Simulation summary

Mo(110) (clean surface), surface Mo atom (bonded to 10 Mo, and to Cl of the adsorbate; level with the adsorbate-free surface's top heavy atom; one of 3 alike) beside the adsorbed product of the step SiH2Cl* → SiH2* + Cl* (earlier: SiH2Cl2 dissociates at its bond to Cl), 0.89 nm⁻² coverage | PBEsol ΔSCF on r²SCAN+rVV10 geometries (remark: its lab check passed, but had no case like this; the product may have lower forms) | binding energy Eb of the molybdenum 3d5/2 level with respect to the Fermi energy after calibration to one experimental line: 227.76 eV | Mo 3d5/2 binding energy shift relative to the substrate peak: -0.13 eV